Computed values

| Compound | Space group | Case | Theory | Result |
|---|---|---|---|---|
| Al₂Ga₂P₂AsSb | Pmm2, orthorhombic | - | HISS | calculated minimum direct energy gap 1.577 eV |
| WMo2O8 | P-3m1 | +3% biaxial strain in the (0001) plane, other dimensions held | rVV10 | density of states within about 0.4 eV of the Fermi energy 0.328 states/eV per atom; strain energy 16.60 meV atom⁻¹; mean in-plane normal stress in the tension-positive convention 5.389 GPa |
| spinel Ni₂GeO₄ | - | biaxially strained by +2% in the (001) plane | PBEsol+SOC | magnetization M 0.6 Bohr magnetons per atom |
| BaMg₂Au₂ | I4/mmm, tetragonal | - | PET-MAD-S 1.6 (machine-learned potential) | G_VRH 18.05 GPa; VRH Young's modulus 48.21 GPa; elastic stiffness constant C11 67.37 GPa; elastic stiffness constant C12 38.01 GPa; elastic stiffness constant C13 41.10 GPa; elastic stiffness constant C33 63.76 GPa |
| CaRhNi | Imma, orthorhombic | - | DFT-r2SCAN | a-axis length 5.046 Å; unit-cell parameter b 5.328 Å; c 7.250 Å; crystal density 6.873 g/cc; ⟨d_NN⟩ 2.697 Å |
| KTlTeSe4 | Cm | - | DFT-PBEsol | B_0 25 GPa |
| Na2LiRhCl6 | R3 | - | DFT-r2SCAN | calculated E_g 2.3 eV |
| Al₂S₂Se | Imm2, orthorhombic | - | DFT-HSE06 | m_e* 0.39 mₑ |